Li7TaO6 (R3), -1.5% biaxial strain in the (11-20) plane by rev-vdW-DF2 -> calculated Eg 4.6 eV
Cd6HfO8 (Fm-3m) by r2SCAN+rVV10 -> calculated Eg 0.7 eV